Calculated properties

[r2SCAN] Pd2MnSi [Cmcm]: plasma frequency ω_p = 4.65 eV, square root of the mean-square Fermi velocity = 6.83 ×10⁵ m/s, electrical resistivity times electron MFP = 16.9 ×10⁻¹⁶ Ω m², lowest Drude plasma frequency = 3.85 eV, ω_p,max = 5.64 eV, ρλ product along the best axis = 11.4 ×10⁻¹⁶ Ω m²
[r2SCAN] PrCr2Si2C [P4/mmm]: plasma frequency ω_p = 2.23 eV, square root of the mean-square Fermi velocity = 2.50 ×10⁵ m/s, electrical resistivity times electron MFP = 28.6 ×10⁻¹⁶ Ω m², lowest Drude plasma frequency = 2.08 eV, ω_p,max = 2.30 eV, ρλ product along the best axis = 25.0 ×10⁻¹⁶ Ω m²
[r2SCAN] La2MgCoZn [#123]: plasma frequency ω_p = 3.48 eV, square root of the mean-square Fermi velocity = 3.80 ×10⁵ m/s, electrical resistivity times electron MFP = 17.3 ×10⁻¹⁶ Ω m², lowest Drude plasma frequency = 3.27 eV, ω_p,max = 3.58 eV, ρλ product along the best axis = 17.3 ×10⁻¹⁶ Ω m²
[r2SCAN] ScNi5Al7 [#44]: plasma frequency ω_p = 2.82 eV, square root of the mean-square Fermi velocity = 3.42 ×10⁵ m/s, electrical resistivity times electron MFP = 23.9 ×10⁻¹⁶ Ω m², lowest Drude plasma frequency = 2.23 eV, ω_p,max = 3.71 eV, ρλ product along the best axis = 15.2 ×10⁻¹⁶ Ω m²